{"formula": "fcc Ca", "case": "geometry optimized at the r²SCAN level", "xc": "DFT-PBEsol", "ρ₀λ figure of merit in the constant-mean-free-path approximation [×10⁻¹⁶ Ω m²]": 12.4}
{"formula": "NbO", "sg": "Pm3̄m, no. 221", "case": "geometry optimized at the r²SCAN level", "xc": "r²SCAN + spin-orbit coupling", "ρ₀λ figure of merit in the constant-mean-free-path approximation [×10⁻¹⁶ Ω m²]": 11.2}
{"formula": "PdCd", "sg": "P4/mmm, no. 123", "case": "geometry optimized at the r²SCAN level", "xc": "DFT-PBEsol", "(ρ₀λ)_a, constant mean free path [×10⁻¹⁶ Ω m²]": 15.0, "ρ₀λ product along c (constant mean free path approximation) [×10⁻¹⁶ Ω m²]": 8.44, "ρλ product (constant mean free path, from the direction-averaged conductivity) [×10⁻¹⁶ Ω m²]": 11.9}
{"formula": "YRu₂P₂", "sg": "I4/mmm, no. 139", "case": "geometry optimized at the r²SCAN level", "xc": "r²SCAN + spin-orbit coupling", "(ρ₀λ)_a, constant mean free path [×10⁻¹⁶ Ω m²]": 20.1, "ρ₀λ product along c (constant mean free path approximation) [×10⁻¹⁶ Ω m²]": 11.4, "ρλ product (constant mean free path, from the direction-averaged conductivity) [×10⁻¹⁶ Ω m²]": 16.0}
{"formula": "potarite (PdHg)", "sg": "P4/mmm", "case": "r2SCAN structure", "xc": "LAK", "(ρ₀λ)_a, constant mean free path [×10⁻¹⁶ Ω m²]": 14.8, "ρ₀λ product along c (constant mean free path approximation) [×10⁻¹⁶ Ω m²]": 9.78, "ρλ product (constant mean free path, from the direction-averaged conductivity) [×10⁻¹⁶ Ω m²]": 12.7}
{"formula": "Zr₅Te₄", "sg": "I4/m, no. 87", "case": "geometry optimized at the r²SCAN level", "xc": "hybrid DFT (HSE06)", "(ρ₀λ)_a, constant mean free path [×10⁻¹⁶ Ω m²]": 24.5, "ρ₀λ product along c (constant mean free path approximation) [×10⁻¹⁶ Ω m²]": 26.1, "ρλ product (constant mean free path, from the direction-averaged conductivity) [×10⁻¹⁶ Ω m²]": 25.0}
{"formula": "NbTe4", "sg": "P4/mcc", "case": "r2SCAN structure", "xc": "LAK", "remark": "without dispersion, so weakly bound layers or chains may lie too far apart", "(ρ₀λ)_a, constant mean free path [×10⁻¹⁶ Ω m²]": 72.8, "ρ₀λ product along c (constant mean free path approximation) [×10⁻¹⁶ Ω m²]": 23.1, "ρλ product (constant mean free path, from the direction-averaged conductivity) [×10⁻¹⁶ Ω m²]": 42.4}
{"formula": "L21 Rh₂CuSn", "xc": "hybrid DFT (HSE06)", "remark": "not checked against measurements", "ρ₀λ figure of merit in the constant-mean-free-path approximation [×10⁻¹⁶ Ω m²]": 13.1}